Calculated properties

| crystal | space group | case | theory | remark | ΔEf [eV] |
|---|---|---|---|---|---|
| TiNbSi₄ | Amm2 | neutral missing titanium atom (VTi), 30-atom cell, from the pure elements | vdW-DF-cx | doubtful: it includes the strain energy of another functional's geometry | 2.27 |
| NaMg₄Sc | F4̄3m | neutral magnesium on the scandium site (MgSc), 24-atom cell, from the pure elements | PET-MAD-S 1.6 (machine-learned potential) | - | -0.27 |
| Ba₂BiTaO₆ | R3̄ | neutral missing barium atom (VBa), 40-atom cell, from the pure elements | r²SCAN | doubtful: it includes the strain energy of another functional's geometry | 7.23 |
| Ga₂AlAs₃ | P3m1 | neutral missing aluminum atom (VAl), 54-atom cell, from the pure elements | GGA-PBE | - | 3.64 |
| hexagonal GST147 | P3̄m1 | neutral missing tellurium atom (VTe) (site 3 of 4), 36-atom cell, from the pure elements | MACE-MPA-0 (machine-learned potential) | - | 1.08 |
| In2Al3As5 | Cm | neutral In vacancy (site 2 of 2), 30-atom cell, from the pure elements | LDA | doubtful: it includes the strain energy of another functional's geometry | 3.36 |
| Zr3Ge3N8 | R-3m | neutral Zr vacancy (4-fold site), 28-atom cell, from the pure elements | rSCAN | doubtful: it includes the strain energy of another functional's geometry | 11.36 |
| ScRuP | P6̄2m | neutral missing scandium atom (VSc), 27-atom cell, from the pure elements | GGA-PBEsol | - | 3.92 |